Simulation summary

compound  method  smallest bond length between O of the adsorbate and Cu of the surface [Å]  smallest bond length between C of the adsorbate and Cu of the surface [Å]  d(O–C) in the adsorbate [Å]  longest intra-adsorbate C-C bond length [Å]  maximum C-F bond length within the adsorbate [Å]
CF3C(O)CC(CF3)O on the (111) surface of copper  rev-vdW-DF2  2.00  2.10  1.27  1.55  1.36